[WC] Zr4CoNi [I422, No. 97] (remark: doubtful: it includes the strain energy of another functional's geometry): mixing energy relative to Zr2Co and Zr2Ni in the I4/mcm structure = 0.425 meV/atom